DFT results

Calculations on CdAlS2Cl (P2/m) with PET-MAD-S 1.6 (machine-learned potential) yield a volume per atom of 22.7 Å^3/atom.